Simulation summary

4H-CSi (space group P6_3mc, hexagonal), B_C-S_C, 4H polytype, charge +1, Cs symmetry, atom: the defect's B, with 4 Si as neighbours | RPBE at r²SCAN's lattice | Einstein frequency along the stiffest axis (all other atoms fixed) 854 cm⁻¹
SiO2(101) surface (α-cristobalite) bearing 4.9 OH/nm² as single silanols, reaction O-Mn(C5H5)* + H2 → O-MnH* + CpH (co-reactant's ligand exchange; following O-H* + MnCp2 → O-Mn(C5H5)* + CpH; the grafted Mn is bonded to one O and one OH of the surface), 1.63 nm² cell | rev-vdW-DF2//r²SCAN+rVV10 (remark: r2SCAN+rVV10 missed its lab check on barriers; a lower path may exist; a second program differs on some of this step's energies; the reference surface isn't in its lowest form; the reference surface relaxed to a lower form) | activation energy with respect to the adsorbed reactant 1.07 eV | saddle-point energy relative to the separated reactants 1.01 eV | reverse activation energy from the adsorbed products 0.63 eV | effective energy barrier including the desorption step (largest climb from any state to any later state) 1.17 eV
Si dangling bond (backed by two Si and one Ge) with added Cl near the interface of HfO2/SiO2 on Si0.5Ge0.5(001) strained to Si, 0.6 Å into the Si0.5Ge0.5 from interface 1, the upper (001) face of Si0.5Ge0.5 against SiO2 | r2SCAN (remark: one site in one model; the site was built around H, so may be tight; a lower structure may be missing; not checked against measurements) | energy released on binding a free Cl atom, with the defect in charge state 0 both before and after 4.15 eV | Cl binding energy E_b (free-atom reference, E_F at the Si0.5Ge0.5 VBM, positive = bound) 4.15 eV | chlorine binding energy referenced to the isolated atom (Fermi energy at the center of the Si0.5Ge0.5 bandgap, positive if favorable) 4.03 eV | Cl binding energy relative to the gas-phase atom (positive when bound, electron chemical potential at the Si0.5Ge0.5 CBM) 3.82 eV
the gas-phase ligand exchange ScBr3 + TiCl4 → ScBr2Cl + TiBrCl3 | ωB97X-D3(BJ) | distance between the Sc and Br atoms of the reacting bond in the first reactant 2.41 Å | Sc–Br Mayer bond order in the first reactant (reacting bond) 1.12 | q(Sc) (Hirshfeld, reactant 1) 0.59 e | length of the titanium–chlorine bond that reacts in the second reactant 2.16 Å | Mayer bond order of the second reactant's reacting titanium–chlorine bond 1.20 | Hirshfeld charge on Ti in the second reactant 0.42 e
amorphous oxide with a metal composition of In:Ga:Zn = 1:3:2, O atom (bonded to 2 Ga and 1 Zn; 4.00 Å from the defect) at an O vacancy holding two H (charge 0; as two H on metals; the missing O was bonded to 1 Ga and 3 Zn; nearest metals Zn at 1.7 Å, Zn at 2.0 Å, Ga at 2.3 Å, Zn at 2.9 Å and Ga at 3.2 Å) | r2SCAN (remark: such values missed their lab check; a learned potential made the glass) | C_Q(¹⁷O) 5.89 MHz | EFG asymmetry parameter η 0.44
reactant complex of the gas-phase reaction Mo(MeCp)(CO)(NO) + Si(OH)3(Si(OH)3) → Mo(Si(OH)3)2(MeCp)(CO)(NO), singlet; second reactant: a molecular model of an oxygen vacancy, which is an Si-Si bond; surface modeled: silica | r²SCAN-D4//ωB97X-D3(BJ) (remark: not checked against measurements) | ΔH(298 K) relative to separated reactants -139.3 kJ/mol
gas-phase dissociative ionization e⁻ + Sn(NHMe)(NEtMe) → Sn(NHMe)⁺ + NEtMe + 2 e⁻ | CCSD(T)//ωB97X-D3(BJ) (remark: not checked against measurements) | 0 K thermochemical limit for the reaction 9.19 eV
reaction SiH4* → SiH3* + H* on Si-terminated CoSi2(111) precovered with 2.7 Me-amd per nm², 1.49 nm² cell, Me-amd: N,N'-dimethylacetamidinate | harmonic transition-state theory on rev-vdW-DF2 (remark: this method missed its lab check on clean surfaces' barriers; the layer rearranges into a lower form than its reference; the layer has a lower arrangement that the search missed; counts from the reactant's rearranged layer) | log10(k_1/s⁻¹), forward step, T = 200 °C 3.9 | log10(k_1/s⁻¹), forward step, T = 300 °C 5.2 | log10(k_1/s⁻¹), forward step, T = 400 °C 6.1 | lg(k_rev/s⁻¹) at 300 °C, site-normalised, unit coverages -2.1
Si(111) with one Cl on each top Si atom, etch step (*Si)2SiCl2 + H(g) → (*Si)SiHCl2 + *Si• (H• breaking the Si-Si back bond; once the site has reacted with 1 Cl2), 1.15 nm² cell | rev-vdW-DF2//r²SCAN+rVV10 (remark: r2SCAN+rVV10 missed its lab check on barriers; an adsorbed atom starts beneath the surface; includes the strain of a crowded layer; its electronic state is in doubt; semilocal DFT tends to lower or remove radicals' barriers; the path was followed in a higher electronic state) | barrier height for the reverse reaction 2.63 eV
missing O atom near the interface of amorphous ZrO2 with amorphous SiO2, 5.7 Å into the amorphous ZrO2 from interface 2, at a site bonded to 3 Zr | HSE06 (remark: one site in one model) | spin-only total magnetic moment of the supercell, charge state -1 1 μB | closest Zr–Zr distance across the vacancy at charge -1 3.11 Å | largest atomic Hirshfeld spin population, on Zr, charge state -1 0.37 μB
amorphous In2O3 (a-In2O3), O atom (bonded to 4 In at 2.10 to 2.43 Å), defect-free, quenched sample 5 | HSE06 on r²SCAN geometries (remark: such values missed their lab check; a learned potential made the glass) | C_Q(¹⁷O) -2.96 MHz
Ge (space group Fd-3m, cubic), ordered Ti-for-Ge substitution (1 per 16 Ge sites), neutral Ge15Ti cell of symmetry F-43m, in shear on (111) along [11-2], other stresses relaxed | r2SCAN | separation of the neighboring germanium atoms pulled apart most when sheared to 0% strain 2.461 Å | separation of the neighboring germanium atoms pulled apart most when sheared to 1.4% strain 2.465 Å | separation of the neighboring germanium atoms pulled apart most when sheared to 3.5% strain 2.472 Å | separation of the neighboring germanium atoms pulled apart most when sheared to 7% strain 2.482 Å | separation of the neighboring germanium atoms pulled apart most when sheared to 10.5% strain 2.495 Å | separation of the neighboring germanium atoms pulled apart most when sheared to 14% strain 2.510 Å
amorphous In-Ga oxide (In:Ga = 1:2), O atom (neighbours Ga at 1.85 Å (which has 4 O), Ga at 1.93 Å (5 O), Ga at 1.93 Å (5 O); 3.09 Å from the defect) at an O vacancy (charge 0; the missing O was bonded to 3 Ga; nearest metals Ga at 1.6 Å, Ga at 1.7 Å, Ga at 2.3 Å, Ga at 2.9 Å and Ga at 3.1 Å), 1 eV broadening, energy scale calibrated to ZnO's measured peak | r²SCAN with half a core hole (remark: not checked against measurements; a learned potential made the glass) | O K-edge XANES peak height (absolute cross section, peak 1 of 4) 0.99 Mb | cross section at the 2nd of 4 maxima in the O K-edge NEXAFS 1.07 Mb | O K-edge absorption cross section at the 3rd of 4 peaks 0.76 Mb | O K-edge absorption cross section at the 4th of 4 peaks 0.64 Mb
Fe on Si's site near the interface of pseudomorphic Si0.75Ge0.25 on Si(001), 2.1 Å into the Si0.75Ge0.25 from interface 1, at a site bonded to 4 Si, Fermi level at the VBM of Si0.75Ge0.25, against bcc Fe and Si | HSE06 (remark: one site in one model; a hybrid's energy for a metal is a doubtful reference; not checked against measurements) | defect formation energy in charge state +1 2.66 eV | defect formation energy in charge state 0 2.54 eV | defect formation energy in charge state -1 2.74 eV | defect formation energy in charge state -2 3.62 eV
amorphous oxide with a metal composition of In:Ga:Zn = 2:3:1, Zn atom (bonded to 4 O; 3.71 Å from the defect) at an O vacancy (charge 0; the missing O was bonded to 1 In and 2 Ga; nearest metals Ga at 1.6 Å, In at 1.7 Å, Ga at 2.8 Å, Ga at 3.2 Å and Ga at 3.6 Å) | HSE06 on r²SCAN geometries (remark: such values missed their lab check; a learned potential made the glass; includes a lasting rearrangement of the glass) | electric quadrupole interaction constant C_Q(⁶⁷Zn) 21.5 MHz
bare Mo(110), ordered monolayer of the carboxylic acid C12H25NO2 (R-COOH → RCOO* + ½ H2, R = 11-aminoundecyl), 4.09 molecules per nm², 2 per cell | optB88-vdW on rev-vdW-DF2 geometries (remark: not checked against measurements; a carboxylate has bent over, and binds through its carbon too) | per-molecule reaction energy ΔE_r (from the uncoated surface and gaseous reactant, ΔE_r < 0 favorable) -3.67 eV
aniline adsorbed on GaN(0001), with H on three in four of the top Ga atoms, coverage 0.95 per nm², intact | RPBE-D3//r²SCAN+rVV10 (remark: not checked against measurements; the slab has an unscreened polarization field; a bond of the surface opens) | adsorption energy, defined as E(adsorbate/surface) − E(surface) − E(free adsorbate) -1.66 eV
the reaction Rh(CH2CHCH2)(CO)2* → Rh(CH2CHCH2)(CO)* + CO* on Al/Rh-terminated RhAl(110) precovered with 2.0 CH3CH(CH2)CH3 per nm², 1.01 nm² cell | harmonic transition-state theory on r²SCAN+rVV10//rev-vdW-DF2 (remark: the same calculation in rev-vdW-DF2 missed its lab check on clean surfaces' barriers; the layer rearranges into a higher form than its reference, and a lower one may exist; may be too fast, as any rise to the separated fragments isn't counted) | log10(k_1/s⁻¹), forward step, T = 200 °C 9.4 | log10(k_1/s⁻¹), forward step, T = 300 °C 10.2 | log10(k_1/s⁻¹), forward step, T = 400 °C 10.7 | log10 of the reactive uptake coefficient at 300 °C, excluding site blocking by the layer 0.0
amorphous ternary oxide containing gallium and zinc in a mole ratio of 5 to 1, Ga atom (bonded to 4 O; 3.94 Å from the defect) (the higher in coupling of 2 such) at an O vacancy (charge +2; the missing O was bonded to 3 Ga; nearest metals Ga at 2.1 Å, Ga at 2.6 Å, Ga at 2.7 Å, Ga at 2.9 Å and Ga at 3.8 Å) | r2SCAN (remark: such values missed their lab check; a learned potential made the glass; includes a lasting rearrangement of the glass) | ⁷¹Ga quadrupole coupling constant (C_Q) 23.6 MHz | EFG asymmetry parameter η 0.34
vacuum-separated ZrO2 (001) slab containing 6 cation layers and constructed from the monoclinic structure (space group P21/c), 2×1 cell, bare, doped with 2 Lu for Zr and 1 O vacancy per 54 Å² cell, dopants in the outermost cation layer | LDA on r²SCAN+rVV10 geometries (remark: not checked against measurements) | Lu dopant solution energy vs. bixbyite Lu2O3 taken in and monoclinic ZrO2 expelled -0.042 eV per Lu | doping-induced change in the vacuum level difference (dopant-side surface minus opposite surface) -0.82 eV
2H-MoS2, O_S-Se_S, 2H polytype, at the measured lattice, charge 0, C1 symmetry | RPBE | mean O–Mo distance (defect O to 3 Mo neighbours) 2.078 Å
bare W(110), O atom (bonded to C and Al, and to W of the surface) of intact adsorbed AlMe2(OiPr), coverage 0.88 per nm² | r²SCAN+rVV10 (remark: at best metastable, as a reacted form is lower) | oxygen–carbon bond length 1.45 Å | oxygen–aluminum bond length 1.84 Å | O–W(surf) bond length 2.08 Å | perpendicular height above the outermost heavy atom of the adsorbate-free substrate 2.2 Å
HfO4Zr (space group Pc, monoclinic), Y_Zr-H_i, net spin 0 μB at charge 0 and 1 μB at charge -1 | HISS (remark: one charge is never the lowest (negative U); the host itself traps this carrier about as well; this method missed its lab check) | acceptor ionization energy (0/−) 6.17 eV | trap depth E_c − E_t (0/−) 0.33 eV
vapor-phase ligand metathesis of PtH(CH3)(CO)2 with BH3 giving PtH2(CO)2 and BH2CH3 | transition-state theory with Eckart tunneling on ωB97M-V//ωB97X-D3(BJ) (remark: not checked against measurements; overstated, as the saddle lies below the reactants) | log10 of the per-collision reaction probability at 100 °C in the high-pressure limit -5.1 | log10 of the per-collision reaction probability at 200 °C in the high-pressure limit -5.0 | log10 of the per-collision reaction probability at 300 °C in the high-pressure limit -4.9 | log10 of the per-collision reaction probability at 400 °C in the high-pressure limit -4.8